[r2SCAN+rVV10] monoclinic UO2(O2)·4H2O (C2/c): root mean square displacement (RMSD) of U along the crystallographic a axis at 298 K = 0.099 Å, rms displacement u_rms of U along [010] at T = 298 K = 0.131 Å, r.m.s. amplitude of thermal vibration of U along the c-axis at T = 298 K = 0.079 Å, root mean square displacement (RMSD) of O along the crystallographic a axis at 298 K = 0.126 Å, rms displacement u_rms of O along [010] at T = 298 K = 0.177 Å, r.m.s. amplitude of thermal vibration of O along the c-axis at T = 298 K = 0.124 Å
[r2SCAN and r2SCAN+rVV10] cubic Sn3As4 (P-43m) (remark: signs depend on the cell's orientation): linear electro-optic coefficient r41 = -4.38 pm/V